First-principles data

HSE06 gives Zn₃Al [#139] a formation energy of 0.04 eV atom⁻¹. HSE06 gives Ga₃B₂NSb₄ [#160] a formation energy of 0.28 eV atom⁻¹.